At the r2SCAN+rVV10 level, amorphous Al82Hf18 oxynitride with 48% N (remark: a learned potential made the glass) shows a density of 4.672 g/cm³, a Young's modulus of 185 GPa, a mean coordination of the cations of 4.47, a mean bond length of 1.913 Å and a formation energy of -2.34 eV/atom.
At the a learned potential level, a-Si0.43La0.35Ta0.22O1.94 shows a density of 5.061 g/cm³, a number density of 68.05 atoms/nm³ and a mean coordination of the cations of 5.544.
At the r2SCAN+rVV10 level, a-Hf0.79Zr0.11Lu0.1O1.95 (remark: a learned potential made the glass) shows a density of 9.051 g/cm³, a Young's modulus of 148 GPa, a mean coordination of the cations of 6.39, a mean bond length of 2.121 Å and a formation energy of -3.73 eV/atom.
At the a learned potential level, amorphous Sb24Ga12Ge11.5Se52.5 shows a density of 5.050 g/cm³, a number density of 34.80 atoms/nm³ and a mean coordination of 2.998.
At the r2SCAN meta-GGA level, Ni0.82P0.18 metallic glass (remark: a learned potential made the glass) shows a density of 8.281 g/cm³, a mean coordination of 11.8, a mean bond length of 2.456 Å and a formation energy of -0.206 eV/atom.
At the r2SCAN+rVV10 level, amorphous Sn64Si21Zn15 oxide (remark: a learned potential made the glass) shows a density of 5.522 g/cm³, a Young's modulus of 107 GPa, a mean coordination of the cations of 5.20, a mean bond length of 1.984 Å and a formation energy of -1.96 eV/atom.
According to a learned potential, a-Se0.377Ge0.25Sb0.24Te0.133 has a density of 5.127 g/cm³, a number density of 32.81 atoms/nm³ and a mean coordination of 2.933.
According to a learned potential, amorphous aluminum silicon lanthanum oxynitride (Si/(Al+Si+La) = 0.38, La/(Al+Si+La) = 0.12, N/(N+O) = 0.35) has a density of 3.461 g/cm³, a number density of 80.89 atoms/nm³ and a mean coordination of the cations of 4.524.
At the r2SCAN meta-GGA level, Co0.63Ni0.21B0.16 metallic glass (remark: a learned potential made the glass) shows a density of 8.500 g/cm³, a mean coordination of 12.2, a mean bond length of 2.415 Å and a formation energy of 0.0492 eV/atom.
According to r2SCAN+rVV10, a-In0.73Sn0.14Ga0.13Ox (remark: a learned potential made the glass) has a density of 6.694 g/cm³, a Young's modulus of 111 GPa, a mean coordination of the cations of 5.59, a mean bond length of 2.122 Å and a formation energy of -1.81 eV/atom.
At the r2SCAN+rVV10 level, amorphous Si63Al17Ca10Ge10 oxide (remark: a learned potential made the glass) shows a density of 2.590 g/cm³, a Young's modulus of 65.9 GPa, a mean coordination of the cations of 4.18, a mean bond length of 1.765 Å and a formation energy of -2.91 eV/atom.
At the a learned potential level, amorphous As24S63.1Se12.9 shows a density of 2.873 g/cm³, a number density of 35.74 atoms/nm³ and a mean coordination of 2.238.
At the r2SCAN+rVV10 level, amorphous silicon aluminum boron oxynitride (Al/(Si+Al+B) = 0.09, B/(Si+Al+B) = 0.08, N/(N+O) = 0.4) (remark: a learned potential made the glass) shows a density of 2.606 g/cm³, a Young's modulus of 137 GPa, a mean coordination of the cations of 3.91, a mean bond length of 1.674 Å and a formation energy of -2.08 eV/atom.
According to r2SCAN+rVV10, a-Ge-Te (50 at.% Te, balance Ge) (remark: a learned potential made the glass) has a density of 5.531 g/cm³, a Young's modulus of 29.5 GPa, a mean coordination of 3.02 and a formation energy of 0.0656 eV/atom.
At the r2SCAN+rVV10 level, a-Si0.5B0.25Ti0.25O1.88 (remark: a learned potential made the glass) shows a density of 2.433 g/cm³, a Young's modulus of 54.9 GPa, a mean coordination of the cations of 3.90, a mean bond length of 1.633 Å and a formation energy of -2.93 eV/atom.
According to r2SCAN+rVV10, a-Hf0.17W0.09Te0.74O2.09 (remark: a learned potential made the glass) has a density of 6.141 g/cm³, a Young's modulus of 56.6 GPa, a mean coordination of the cations of 4.49, a mean bond length of 1.977 Å and a formation energy of -1.68 eV/atom.
According to r2SCAN+rVV10, amorphous silicon boron yttrium oxynitride (B/(Si+B+Y) = 0.32, Y/(Si+B+Y) = 0.18, N/(N+O) = 0.47) (remark: a learned potential made the glass) has a density of 3.063 g/cm³, a Young's modulus of 110 GPa, a mean coordination of the cations of 4.04, a mean bond length of 1.808 Å and a formation energy of -2.10 eV/atom.
According to r2SCAN+rVV10, a-Se0.49Sb0.38Ge0.13 (remark: a learned potential made the glass) has a density of 5.219 g/cm³, a Young's modulus of 22.3 GPa, a mean coordination of 2.77, a mean bond length of 2.629 Å and a formation energy of -0.120 eV/atom.
At the r2SCAN meta-GGA level, Ni0.84Mo0.16 metallic glass (remark: a learned potential made the glass) shows a density of 9.375 g/cm³, a mean coordination of 12.2, a mean bond length of 2.515 Å and a formation energy of 0.133 eV/atom.
According to r2SCAN+rVV10, amorphous Si35Se65 (remark: a learned potential made the glass) has a density of 3.271 g/cm³, a Young's modulus of 15.0 GPa, a mean coordination of 2.70, a mean bond length of 2.295 Å and a formation energy of -0.376 eV/atom.
According to r2SCAN+rVV10, amorphous In65Ge30Ga5 oxide (remark: a learned potential made the glass) has a density of 6.088 g/cm³, a Young's modulus of 96.6 GPa, a mean coordination of the cations of 5.26, a mean bond length of 2.051 Å and a formation energy of -1.79 eV/atom.
At the r2SCAN+rVV10 level, a-HfO₂-ZrO₂-Y₂O₃ (molar ratio 45.5:40.9:13.6) (remark: a learned potential made the glass) shows a density of 7.046 g/cm³, a Young's modulus of 141 GPa, a mean coordination of the cations of 6.52, a mean bond length of 2.170 Å and a formation energy of -3.76 eV/atom.
According to r2SCAN+rVV10, amorphous Sb50Ga12Te38 (remark: a learned potential made the glass) has a density of 5.881 g/cm³, a Young's modulus of 28.4 GPa, a mean coordination of 2.99, a mean bond length of 2.829 Å and a formation energy of -0.0332 eV/atom.
At the r2SCAN+rVV10 level, a-In0.49Sn0.27Zn0.24Ox (remark: a learned potential made the glass) shows a density of 6.632 g/cm³, a Young's modulus of 115 GPa, a mean coordination of the cations of 5.44, a mean bond length of 2.104 Å and a formation energy of -1.74 eV/atom.
According to r2SCAN+rVV10, a-Hf0.88Ta0.12O2.06 (remark: a learned potential made the glass) has a density of 9.312 g/cm³, a Young's modulus of 145 GPa, a mean coordination of the cations of 6.41, a mean bond length of 2.095 Å and a formation energy of -3.63 eV/atom.
At the r2SCAN+rVV10 level, a-Sn0.38Zn0.34In0.28Ox (remark: a learned potential made the glass) shows a density of 6.456 g/cm³, a Young's modulus of 110 GPa, a mean coordination of the cations of 5.31, a mean bond length of 2.075 Å and a formation energy of -1.72 eV/atom.
According to r2SCAN+rVV10, amorphous In47Sn30Ga15Al8 oxide (remark: a learned potential made the glass) has a density of 6.335 g/cm³, a Young's modulus of 118 GPa, a mean coordination of the cations of 5.48, a mean bond length of 2.074 Å and a formation energy of -1.91 eV/atom.
According to r2SCAN+rVV10, a-Ta0.39Hf0.34La0.27O2.06 (remark: a learned potential made the glass) has a density of 8.002 g/cm³, a Young's modulus of 107 GPa, a mean coordination of the cations of 6.49, a mean bond length of 2.193 Å and a formation energy of -3.48 eV/atom.
According to r2SCAN meta-GGA, Ni0.63Fe0.27Al0.1 metallic glass (remark: a learned potential made the glass) has a density of 7.968 g/cm³, a mean coordination of 12.3, a mean bond length of 2.520 Å and a formation energy of -0.0575 eV/atom.
According to r2SCAN+rVV10, a-Si0.57P0.3Ca0.13O2.02 (remark: a learned potential made the glass) has a density of 2.362 g/cm³, a Young's modulus of 52.5 GPa, a mean coordination of the cations of 4.24, a mean bond length of 1.724 Å and a formation energy of -2.80 eV/atom.
According to r2SCAN+rVV10, a-Se0.51Si0.49 (remark: a learned potential made the glass) has a density of 3.215 g/cm³, a Young's modulus of 30.0 GPa, a mean coordination of 2.98, a mean bond length of 2.318 Å and a formation energy of -0.242 eV/atom.
According to r2SCAN+rVV10, a-Ge0.5Te0.37Si0.13 (remark: a learned potential made the glass) has a density of 5.122 g/cm³, a Young's modulus of 42.0 GPa, a mean coordination of 3.27, a mean bond length of 2.568 Å and a formation energy of 0.0993 eV/atom.